Computed values

Task: estimate the r²SCAN+D3(BJ) result for hexagonal Ag2Na2SeTe (P-6m2) (remark: doubtful: it includes the strain energy of another functional's geometry).
Answer: enthalpy of formation -0.6 eV/atom

Q: What does GW (G0W0@r²SCAN) give for monoclinic SnKFI2 (P2_1/m) (-1.5% biaxial strain in the (001) plane)?
A: The calculated band gap is 4.1 eV.

Q: What does DFT-LDA give for Na3Sr3AsSb2 (P-62m) (at 6 GPa)?
A: The average volume per atom is 25 Å3/atom.

Q: What does WC give for tetragonal SnPdBaSi2 (I4mm) (+3% shear strain between [001] and [110])?
A: The N(E) within ~0.2 eV of EF is 0.366 states/eV per atom.

Q: What does DFT-LDA give for hexagonal Cu2Hf (P6/mmm)?
A: The N(E) within ~0.2 eV of EF is 0.483 states/eV per atom and the Fermi velocity averaged over the Fermi surface is 4.511 10⁵ m/s.

Q: What does MACE-MPA-0 (machine-learned potential) give for OsCu5 (Cmmm)?
A: The enthalpy of formation is 0.3 eV/atom.

Q: What does HISS give for GeZr3C3Sn (Amm2) (on the lattice of GeTa3C3Sn)?
A: The N(E) within ~0.2 eV of EF is 0.247 states/eV per atom.

Task: estimate the r²SCAN+D3(BJ) result for monoclinic BiSb3Se6 (Pm).
Answer: calculated min. direct gap 0.322 eV

Q: What does HSE give for tetragonal Al2CuLiSe4 (I-42m)?
A: The calculated band gap is 2.6 eV.

Task: estimate the optB88-vdW result for ZrMo2Se8 (P-3m1).
Answer: enthalpy of formation -0.4 eV/atom

Q: What does r²SCAN give for Mg5Y3 (I4/mmm)?
A: The phonon-limited basal-plane resistivity at 300 K is 42.28 μΩ-cm, the phonon-induced electrical resistivity in the c direction at 300 K is 35.37 μΩ-cm, the electron-phonon coupling constant λ is 0.292 and the mean free path le of conduction electrons at 300 K is 6.425 nm.

Q: What does MACE-MPA-0 (machine-learned potential) give for orthorhombic PdPtMgGe (Pmmm)?
A: The enthalpy of formation is -0.6 eV/atom.

Q: What does HSEsol give for tetragonal Ni3Nb2Mg (P4/mmm) (+0.8% biaxial strain in the (001) plane)?
A: The lowest zone-center optical phonon frequency (negative if imaginary) is 96.78 1/cm.

Q: What does OFR2 give for cubic InBa2PO6 (Fm-3m)?
A: The me* is 0.18 mₑ.

Q: What does OFR2 give for TaCu2In (Fm-3m)?
A: The N(E) within ~0.2 eV of EF is 0.463 states/eV per atom and the Fermi velocity averaged over the Fermi surface is 3.794 10⁵ m/s.

Task: estimate the PET-MAD-S 1.6 (machine-learned potential) result for monoclinic Sr2GeS4 (P2_1/m).
Answer: enthalpy of formation -1.7 eV/atom